With SOGGA11, we obtain for Li substituting for Zn (LiZn) in cubic ordered Zr0.5Ti0.5Zn2 (F-43m) (site fraction 1/16) a density of electronic states g(E) within roughly 0.4 eV on either side of the Fermi level of 0.763 states/eV per atom, a spin polarization near the Fermi level of -7.35 % and a highest spin moment of any atom of 1.010 μB.